Simulation summary

HSE06 predicts that orthorhombic Co<sub>2</sub>RhNi<sub>3</sub>Mg<sub>6</sub> (Immm, orthorhombic) has an enthalpy of formation of 0.0 eV atom⁻¹. PET-OMat-S (machine-learned potential) gives trigonal LiRhTe<sub>2</sub> (P-3m1, trigonal) an enthalpy of formation of -0.6 eV atom⁻¹. r2SCAN-L predicts that hexagonal Ti<sub>4</sub>AlN<sub>2</sub>S (P-6m2, hexagonal) has an enthalpy of formation of -1.5 eV atom⁻¹. vdW-DF3-opt1 gives Hf3Ti3In2 (C222) an enthalpy of formation of -0.1 eV atom⁻¹.